Calculated properties

CuInCrS₄ (space group Imma), neutral In vacancy (V_In), 28-atom cell by r²SCAN -> density of states within about 0.4 eV of the Fermi level 0.488 states/eV per atom, spin polarisation near the Fermi level 40.01 %, net spin moment of the cell 5.304 μB, largest spin moment on one atom 2.675 μB
Sc₆IrTe₂ (space group P31m), P dopant on a Te site (P_Te), 1 in 12 by r²SCAN -> density of states within about 0.4 eV of the Fermi level 0.865 states/eV per atom